{"formula": "HfBiTe", "case": "atomically thin sheet, bilayer, 180° twist, Te on top of Hf", "xc": "r2SCAN+D3(BJ)", "D(E) averaged from about 0.2 eV below to about 0.2 eV above EF [states/eV per atom]": 0.433, "bilayer binding energy [J/m2]": 0.406}
{"formula": "nickel(II) telluride (NiTe)", "case": "atomically thin sheet, 2L, θ = 0°, Te aligned over a deeper Te atom", "xc": "HSE06+D3(BJ)", "D(E) averaged from about 0.2 eV below to about 0.2 eV above EF [states/eV per atom]": 0.538}
{"formula": "Ni₃GaTe₂", "case": "atomically thin sheet", "xc": "LDA", "D(E) averaged from about 0.2 eV below to about 0.2 eV above EF [states/eV per atom]": 0.604}
{"formula": "SnGeTe2", "case": "sheet, two layers, parallel, Sn over a deeper Te", "xc": "PBEsol", "D(E) averaged from about 0.2 eV below to about 0.2 eV above EF [states/eV per atom]": 0.230}
{"formula": "Ti2PSe2", "case": "sheet, two layers, parallel, Se over Se", "xc": "HSE06+D3(BJ)", "D(E) averaged from about 0.2 eV below to about 0.2 eV above EF [states/eV per atom]": 0.318}
{"formula": "tantalum diselenide (TaSe₂)", "case": "atomically thin sheet, bilayer, 180° twist, Se on top of Se", "xc": "HSEsol", "D(E) averaged from about 0.2 eV below to about 0.2 eV above EF [states/eV per atom]": 0.470}
{"formula": "ferrous chloride (FeCl₂)", "case": "atomically thin sheet, parallel bilayer, Cl-on-Cl stacking", "xc": "r2SCAN+rVV10", "D(E) averaged from about 0.2 eV below to about 0.2 eV above EF [states/eV per atom]": 0.717, "spin polarization near the Fermi level [%]": -100, "maximum local spin moment [μB]": 3.610, "bilayer binding energy [J/m2]": 0.140}
{"formula": "SnAsSe₃", "case": "atomically thin sheet, parallel bilayer, Se-on-Se stacking", "xc": "LDA", "D(E) averaged from about 0.2 eV below to about 0.2 eV above EF [states/eV per atom]": 0.536}
{"formula": "Ni₂AsSe₂", "case": "atomically thin sheet, bilayer, 180° twist, Se on top of Se", "xc": "rev-vdW-DF2", "D(E) averaged from about 0.2 eV below to about 0.2 eV above EF [states/eV per atom]": 0.576, "bilayer binding energy [J/m2]": 0.322}
{"formula": "Ni₂SnTe₂", "case": "atomically thin sheet", "xc": "r2SCAN+D3(BJ)", "D(E) averaged from about 0.2 eV below to about 0.2 eV above EF [states/eV per atom]": 0.501}